First-principles data

Ca2PdZn4Si3 in P-4m2, In substituting for Zn (site 1 of 3), 1 in 12
functional: HSE06
substitutional energy: 0.61 eV

Ta6Co7 in R-3m, Ni substituting for Co (6-fold site), 1 in 28
functional: HSE06
substitutional energy: -0.84 eV

antiperovskite Sr3SnO, Se incorporated on the Sn sublattice (SeSn), 1 in every 8 substituted
functional: SevenNet-0 (machine-learned potential)
substitutional energy: -1.03 eV

beta-TaNO in P21/c, monoclinic, Pt incorporated on the Ta sublattice (PtTa), 1 in every 8 substituted
functional: PET-OMat-S+D3(BJ) (machine-learned potential)
substitutional energy: 8.53 eV

MAX-phase Ti2GaN, Nb incorporated on the Ti sublattice (NbTi), 1 in every 16 substituted
functional: r2SCAN
substitutional energy: 1.00 eV

Zr5Pt3 in P63/mcm, hexagonal, Hf incorporated on the Zr sublattice (HfZr) (8-fold site), 1 in every 20 substituted
functional: MS-PBEl
remark: doubtful: it includes the strain energy of another functional's geometry
substitutional energy: -0.08 eV

W2MoAl3N6 in P3m1, trigonal, Ru incorporated on the Mo sublattice (RuMo), 1 in every 4 substituted
functional: PET-OMat-S (machine-learned potential)
substitutional energy: 0.61 eV

BaAuGe in P213, In substituting for Au, 1 in 8
functional: BLYP
remark: doubtful: it includes the strain energy of another functional's geometry
substitutional energy: 0.72 eV

VCo6Ge in P4/mmm, tetragonal, Si incorporated on the Ge sublattice (Si_Ge), 1 in every 4 substituted
functional: BEEF-vdW
remark: doubtful: it includes the strain energy of another functional's geometry
substitutional energy: -0.75 eV

Hg3Zn4Te7 in Cm, Cd substituting for Zn (site 4 of 4), 1 in 12
functional: PBEsol
substitutional energy: -0.02 eV

La6IrTe2 in P31m, trigonal, Se incorporated on the Te sublattice (SeTe), 1 in every 6 substituted
functional: optPBE-vdW
remark: doubtful: it includes the strain energy of another functional's geometry
substitutional energy: -0.36 eV

MgHgZnSe3 in P3m1, Tl substituting for Hg, 1 in 4
functional: PBEsol
substitutional energy: 0.56 eV

Mg2AgInSe4 in I-42m, tetragonal, Si incorporated on the In sublattice (SiIn), 1 in every 5 substituted
functional: r2SCAN
substitutional energy: 2.22 eV

Sc2VO5 in I-4, tetragonal, Nb incorporated on the vanadium sublattice (Nb_V) (4-fold site), 1 in every 5 substituted
functional: HSE06
remark: doubtful: it includes the strain energy of another functional's geometry
substitutional energy: -0.68 eV

Eu3Pt2 in R-3, Sr substituting for Eu (10-fold site), 1 in 18
functional: PBEsol
substitutional energy: 0.51 eV

4H-SnS2 in P63mc, Li substituting for Sn, 1 in 8
functional: rVV10
substitutional energy: 1.97 eV

SrAg8Ga4 in P-1, triclinic, In incorporated on the Ag sublattice (InAg) (10-fold site), 1 in every 16 substituted
functional: r2SCAN+D4
remark: doubtful: it includes the strain energy of another functional's geometry
substitutional energy: 0.22 eV

ThIn2PbTe4 in P2/m, monoclinic, Zn incorporated on the In sublattice (ZnIn) (site 1 of 2), 1 in every 8 substituted
functional: PBEsol
substitutional energy: 1.10 eV

Ca6Ge2O in P21/c, S substituting for O, 1 in 4
functional: r2SCAN+D3(BJ)
substitutional energy: 2.42 eV

Y3Cu2Ga9 in C2/m, monoclinic, Sn incorporated on the Ga sublattice (SnGa) (6-fold site), 1 in every 18 substituted
functional: r2SCAN
substitutional energy: 0.52 eV

Zn2Sn2P3Sb in C2, Si substituting for Sb, 1 in 4
functional: PET-MAD-S 1.6 (machine-learned potential)
substitutional energy: 0.79 eV

Cu5Se2O in P21/m, monoclinic, P incorporated on the Se sublattice (PSe), 1 in every 8 substituted
functional: SG4
remark: doubtful: it includes the strain energy of another functional's geometry
substitutional energy: 0.37 eV

ditungsten trinitride (W2N3) in Cm, monoclinic, Mo incorporated on the W sublattice (MoW) (site 1 of 3), 1 in every 12 substituted
functional: HSE06
remark: doubtful: it includes the strain energy of another functional's geometry
substitutional energy: -0.06 eV

Zr2N2Te in P63/mmc, hexagonal, Bi incorporated on the Te sublattice (BiTe), 1 in every 6 substituted
functional: r2SCAN
substitutional energy: 1.66 eV